Formula, Theory, Remark, Forward activation barrier from the adsorbed reactant [eV]
reaction Hf(N(CH3)2)2(NH2)* → Hf(N(CH3)2)(NH2)* + N(CH3)2* on Hf/N-terminated HfN(100), rev-vdW-DF2, this method missed its lab check; the program warned about an electronic state, 0.81